Mg₂SiSe₆S, two-dimensional structure, isotropic in-plane strain of -1.5% / HSE06 (remark: doubtful: the cells may differ in a second way, such as a distortion that only some of them made, so their differences needn't come from the stated change) / electron affinity χ 4.75 eV
Mg2CaHgS4 in R3m / SevenNet-l3i5 (machine-learned potential) / mean atomic volume 20.3 Å^3/atom
La2MoFeSi2 in P-4m2 / SevenNet-0 (machine-learned potential) / G_H 24.40 GPa / Hill Young's modulus E_H 65.24 GPa / c11 102.7 GPa / c12 60.57 GPa / c13 52.58 GPa / c33 75.10 GPa
AuNi₄Co₂Fe in Pmm2 / EAM (force field) / lowest optical phonon frequency at Γ (imaginary shown as negative) 106.2 cm^-1
Y₃Ga₂ScN₆ in Cm / PBEsol / static dielectric constant κ 14.9
LiNiO2 in C2/m, +4.5% biaxial strain in the (100) plane, other dimensions held / PBEsol (remark: doubtful) / average DOS within approximately ±0.2 eV of the Fermi level 0.434 states/eV per atom
BiY₃O₄Se₂ in Amm2, biaxial ε_∥ = +1%, (010) plane / LDA / mean atomic volume 17.2 Å^3/atom
ZrTiO4 in Cmmm, -2.4% biaxial strain in the (100) plane / PBE / energy relative to the unstrained structure 23.17 meV atom⁻¹ / average in-plane normal stress (+ tensile, − compressive) -13.30 GPa
GeSi₅C₅Sn in P3m1, biaxial ε_∥ = -2.4%, (0001) plane / rev-vdW-DF2 / average DOS within approximately ±0.4 eV of the Fermi level 0.146 states/eV per atom / energy relative to the unstrained structure 22.20 meV atom⁻¹ / average in-plane normal stress (+ tensile, − compressive) -11.86 GPa
Al₃As₂PO₁₂ in C2 / HSEsol / theoretical E_g^dir 6.029 eV
Hg₂Mg₂SeTe₃ in Pm / PBEsol / mean atomic volume 32.4 Å^3/atom
Mg₂SSe in R3̄m, biaxial ε_∥ = +2.4%, (112̄0) plane / PBEsol+D3(BJ) / CBM effective mass 0.31 m₀
Ag₃Sb in Pm3̄m / LDA / formation energy 0.04 eV per atom; vs expt.: Ag3Sb (phase not stated): formation enthalpy -23 kJ/mol (298 K)
Ir3CuAl12 in Pmm2, at 2.5 GPa / PBE / mean atomic volume 15.3 Å^3/atom
Al₂BiScO₆ in I4̄2m, at p = 2.5 GPa / SevenNet-0 (machine-learned potential) / mean atomic volume 10.1 Å^3/atom
SiGe in P-6m2 / HSE06 / theoretical energy band gap 0.75 eV; vs expt.: Si0.5Ge0.5 (alloy, amorphous): optical gap 1.43 eV (film, hydrogenated a-Si,Ge:H, about 50 at.% Ge, magnetron sputtered, Tauc plot)
AgCu2Sb in P3m1, -1.5% uniaxial strain along [11-20] / LDA / theoretical energy band gap 0.00 eV
SrCa3Fe2O6 in Cm / PBE+U / a-axis lattice constant 13.11 angstrom / lattice constant b 3.871 angstrom / c-axis lattice parameter 6.821 angstrom / β angle of the conventional unit cell 104.3 degrees
In₂GeSiO₇ in Cm / PBEsol / mean atomic volume 12.4 Å^3/atom
TiVO4 in Cm, +3% uniaxial strain along [010], other dimensions held / PBE / magnetic moment 0.17 μB/atom
AlBN2 in P3m1 / PET-OMAD-S (machine-learned potential) / formation energy -1.06 eV per atom
CSiO4 in F-43m / SevenNet-0+D3(BJ) (machine-learned potential) / B_0 198 GPa
AlTaTiC in P6₃mc / PBE / average DOS within approximately ±0.2 eV of the Fermi level 0.350 states/eV per atom
TiZrSe₄ in P2/m, +3% biaxial strain parallel to (100), zero out-of-plane strain / LDA / energy relative to the unstrained structure 17.17 meV atom⁻¹ / average in-plane normal stress (+ tensile, − compressive) 3.968 GPa
polar orthorhombic HfO₂ in Pca2₁, at p = 8 GPa / HSE06 / theoretical energy band gap 6.05 eV; vs expt.: HfO2 (amorphous) at ambient pressure: band gap 5.7 eV (electron energy loss spectroscopy)
hexagonal GeO₂, biaxial ε_∥ = -1%, (101̄0) plane / PBE (remark: doubtful) / harmonic mean of the directional hole effective masses 4.553 m₀
ZrSnSe4, sheet, +0.75% biaxial strain in its plane / PBE / energy relative to the unstrained structure 0.996 meV atom⁻¹ / mean in-plane stress (σ_xx + σ_yy)/2 (negative in compression) 0.511 N/m
TaVO5 in Pm, on the lattice of TaNbO5 / PBEsol+U / theoretical energy band gap 0.66 eV
HfZr₃ in Pm3̄m / PBE / average DOS within approximately ±0.2 eV of the Fermi level 1.486 states/eV per atom / average Fermi velocity 4.366 10⁵ m/s / direction-averaged Drude plasma frequency 6.184 eV / ⟨ρλ⟩ (orientational average) 6.286 10⁻¹⁶ Ω m²
Hf3Nb2C5 in R-3m, +2.4% biaxial strain in the (0001) plane / LDA / mean atomic volume 11.9 Å^3/atom
Sc₄YN₅ in I4/m / r2SCAN+D3(BJ)-ATM / formation energy -2.17 eV per atom
WMoAl10 in P312, +2.25% shear strain between [11-20] and [1-100] / PBEsol / theoretical energy band gap 0.00 eV